First-principles data

## monoclinic Au₂Pd₆Cr (space group C2/m)
DFT-PBEsol results
net magnetic moment μ: 0.36 μB/atom

## tetragonal AlInCaSe₄ (space group I-4), +2% isotropic strain within the (100) plane
OFR2 results
me*: 0.30 mₑ

## triclinic Zn₂Mn₂HgSTe₄ (space group P1)
DFT-HSE06 results
highest spin moment of any atom: 4.501 Bohr magnetons

## hexagonal IrFe₃ (space group P6₃/mmc)
MACE-MPA-0 (machine-learned potential) results
arithmetic mean of the Voigt and Reuss shear moduli: 35.45 GPa
Young's modulus E in the Hill approximation: 90.55 GPa
C11: 118.1 GPa
C12: 82.04 GPa
C13: 2.10 GPa
C33: 201.0 GPa

## trigonal ZrSe₂O₆ (space group P-3m1), +3% (0001) biaxial strain, out-of-plane dimension fixed
rev-vdW-DF2 results
remark: doubtful
me*: 0.80 mₑ

## monoclinic Sn₂Ag₅Cu (space group Pm), uniaxial strain ε = -0.5% along [001]
DFT-r2SCAN results
maximum first-shell bond length around silver: 3.050 Å

## orthorhombic V₂CuO₆ (space group Amm2)
DFT-HSE06 results
average volume per atom: 14.7 Å³/atom

## trigonal KCsTeF₆ (space group P312), [0001]–[11-20] shear strain: +3.6%
PBEsol+D3 results
E_strained − E_unstrained: 0.825 meV per atom
stress in shear: 0.326 GPa

## monoclinic WHfO₅ (space group C2/m), uniaxial strain ε = -0.5% along [001]
DFT-r2SCAN results
average volume per atom: 14.1 Å³/atom

## BaCuGe2 (space group R-3m)
MACE-MPA-0 (machine-learned potential) results
lowest optical-branch frequency at the BZ center (negative for an imaginary mode): 82.41 cm-1

## monoclinic AlAgMgSe₃ (space group Cm), ordered Cm structure with 71% unlike-atom pairs
DFT-HSE06 results
a-axis length: 4.062 Å
unit-cell parameter b: 6.031 Å
lattice parameter c: 7.183 Å
ρ: 4.327 g/cm³
mean nearest-neighbour distance: 2.451 Å

## orthorhombic Nb₆PbSe₁₆ (space group Amm2)
DFT-HSE06 results
calculated energy gap: 0.00 eV